DFT results

HSE06 predicts that a neutral S vacancy (site 2 of 5) in Mg2Pb4S5Se (Pmm2) (24-atom cell) has an average outward displacement of the defect's nearest neighbors of -0.023 Å and a maximum host-atom displacement Δr_max of 0.485 Å.
PBEsol gives V_La^{0} (site 2 of 3) in La5Si2Te (Fmmm) (periodic cell with 32 atoms) an average outward displacement of the defect's nearest neighbors of 0.192 Å and a maximum host-atom displacement Δr_max of 0.652 Å.
r2SCAN gives V_Y^{0} (8-fold site) in Y5Ru4Ga (P4/mmm) (periodic cell with 40 atoms) an average outward displacement of the defect's nearest neighbors of 0.001 Å and a maximum host-atom displacement Δr_max of 0.244 Å.
r2SCAN gives V_Sc^{0} in Sc2NbB6 (P6/mmm) (periodic cell with 27 atoms) an average outward displacement of the defect's nearest neighbors of 0.004 Å and a maximum host-atom displacement Δr_max of 0.036 Å.
r2SCAN gives Sn_Ag^{0} in AgAuSn (F-43m) (periodic cell with 24 atoms) an average outward displacement of the defect's nearest neighbors of -0.028 Å and a maximum host-atom displacement Δr_max of 0.087 Å.
r2SCAN predicts that V_O^{0} (site 3 of 3) in SrZnB2O5 (C2) (periodic cell with 27 atoms) has an average outward displacement of the defect's nearest neighbors of -0.301 Å and a maximum host-atom displacement Δr_max of 0.691 Å.
r2SCAN predicts that V_Sn^{0} in Zr5BSn3 (P63/mcm) (periodic cell with 36 atoms) has an average outward displacement of the defect's nearest neighbors of -0.026 Å and a maximum host-atom displacement Δr_max of 0.120 Å.
PBEsol gives Sn_Ge^{0} (site 2 of 3) in SnGe3Si10 (Cm) (periodic cell with 28 atoms) an average outward displacement of the defect's nearest neighbors of 0.134 Å and a maximum host-atom displacement Δr_max of 0.164 Å.
r2SCAN gives a neutral Cu vacancy (site 1 of 4) in AgCu3In (P-1) (30-atom cell) an average outward displacement of the defect's nearest neighbors of -0.035 Å and a maximum host-atom displacement Δr_max of 0.139 Å.
r2SCAN predicts that a neutral In vacancy (site 1 of 2) in In2GaAl3N6 (R3) (48-atom cell) has an average outward displacement of the defect's nearest neighbors of 0.030 Å and a maximum host-atom displacement Δr_max of 0.161 Å.
PBEsol gives a neutral Rh vacancy in Mn2RhGa (F-43m) (32-atom cell) (remark: not the ground state; doubtful) an average outward displacement of the defect's nearest neighbors of -0.189 Å and a maximum host-atom displacement Δr_max of 0.293 Å.
PBEsol predicts that V_C^{0} in ScMnFe2C (P4/mmm) (periodic cell with 40 atoms) has an average outward displacement of the defect's nearest neighbors of -0.108 Å and a maximum host-atom displacement Δr_max of 0.302 Å.